Mg3Na4Te (space group P321) was studied in r²SCAN, where its magnetic moment equals 0.00 μ_B/atom.
β-MgPd3 (space group Pm-3m) was studied in r²SCAN, where its magnetic moment equals 0.00 μ_B/atom.
Within r2SCAN+D4, Ge5Te4Se (space group R3m) is found to have a magnetic moment of 0.00 μ_B/atom.
ZrMg (space group P4/mmm) was studied in r²SCAN, where its magnetic moment equals 0.00 μ_B/atom.